Calculations on strontium titanium oxide (SrTiO3) (P4mm, no. 99) (+1.6% biaxial strain in the (001) plane, other dimensions held) with GGA-PBE (remark: doubtful) yield a directionally averaged hole effective mass (harmonic mean) of 1.142 mₑ. With AM05, we obtain for yttrium orthotantalate (YTaO4) (C2/m, no. 12) (remark: doubtful) a directionally averaged hole effective mass (harmonic mean) of 7.779 mₑ. Calculations on Ga2AlBN4 (Cm, no. 8) (at 6 GPa) with vdW-DF-cx yield a directionally averaged hole effective mass (harmonic mean) of 1.086 mₑ. Calculations on SnZnSSe (P3m1, no. 156) with vdW-DF2 yield a directionally averaged hole effective mass (harmonic mean) of 0.672 mₑ. With GGA-PBE, we obtain for barium lanthanum aluminum oxide (BaLaAlO4) (I4mm, no. 107) (remark: doubtful) a directionally averaged hole effective mass (harmonic mean) of 1.367 mₑ. With GGA-PBE, we obtain for HfGeSi4N8 (Pm) (+1.2% biaxial strain in the (001) plane) a directionally averaged hole effective mass (harmonic mean) of 1.356 mₑ. With GGA-PBE, we obtain for scandium gallium aluminum nitride (Sc3Ga2AlN6) (Cm, no. 8) (at 16 GPa) a directionally averaged hole effective mass (harmonic mean) of 0.567 mₑ. Calculations on Ba2ZrTiO6 (P4/mmm) (+1% biaxial strain in the (100) plane) with PBE+U (remark: doubtful) yield a directionally averaged hole effective mass (harmonic mean) of 1.225 mₑ. With vdW-DF2, we obtain for Zn3As2O8 (C2/c, no. 15) a directionally averaged hole effective mass (harmonic mean) of 5.385 mₑ. With GGA-PBEsol, we obtain for LaTaO4 (Cmc21) (+1.5% shear strain between [100] and [010]) (remark: doubtful) a directionally averaged hole effective mass (harmonic mean) of 2.344 mₑ. Calculations on SnGe2Si2 (Cm, no. 8) with GGA-PBE (remark: doubtful: the gap is so narrow that the bands may be inverted) yield a directionally averaged hole effective mass (harmonic mean) of 0.091 mₑ. Calculations on potassium lanthanum titanium oxide (KLaTi2O6) (Amm2, no. 38) (+3.6% shear strain between [001] and [100]) with GGA-PBE (remark: doubtful) yield a directionally averaged hole effective mass (harmonic mean) of 1.293 mₑ.